compound; symmetry; system; functional; result
cubic V6PdSb; Pm-3; -; DFT-PBEsol; "density of states N(E) averaged over approximately EF ± 0.4 eV 1.339 states/eV per atom; degree of spin polarisation around EF -0.24 %; maximum atom-resolved spin moment 0.115 μB"
CdZn4O5; I-4; -; HSE03; calculated energy band gap 1.76 eV
(100)-oriented tetragonal CaLa2ThN4 surface; I4/mmm; 7.7 Å thin film; DFT-PBEsol; EA 1.72 eV
(010)-oriented monoclinic SrCuMnSe3 surface; P21/m; 3.9 Å thin film; PBEsol+DMFT; "largest paramagnetic-state d-shell local moment at long times 3.838 μB; largest unscreened (instantaneous) d-shell local moment 3.971 μB"
(100)-oriented monoclinic La3IrPt surface; C2/m; 14.2 Å thin film; optB88-vdW; WF 1.90 eV
Cd3Zn2Se3S2; Cm; -; DFT-HSE06; average bond length from S to its 4 closest atoms 2.472 Å
(11-20)-oriented hexagonal MgZnIn surface; P-6m2; 11.6 Å thin film; DFT-PBEsol; WF 4.13 eV
Ca2Pd2Au3; C2/m; (110) surface, 12.0 Å film; r²SCAN+SOC; density of states N(E) averaged over approximately EF ± 0.2 eV 0.320 states/eV per atom
tetragonal La2Pd5Si2; P4/mmm; neutral antisite Pd on the La sublattice (Pd_La) (12-fold site), cell size N_atoms = 36; r²SCAN+SOC; density of states N(E) averaged over approximately EF ± 0.4 eV 0.501 states/eV per atom
rhombohedral Nb2Cr3Mo; R-3m; -; DFT-HSE06; "density of states N(E) averaged over approximately EF ± 0.4 eV 0.676 states/eV per atom; ΔE_mix vs. Fd-3m NbCr2 and Fd-3m NbMo2 24.47 meV/atom"
Ba2Ag2Se3; P-1; Pb substituting for Ag (site 2 of 2), 1 in 8; DFT-HSE06; "calculated maximum gap around the Fermi energy 1.137 eV; calculated E_LUMO − E_HOMO 0.787 eV; net spin magnetisation per cell 1 μB; maximum atom-resolved spin moment 0.233 μB"
TiAg4Al; Cmmm; -; OFR2; density of states N(E) averaged over approximately EF ± 0.4 eV 0.454 states/eV per atom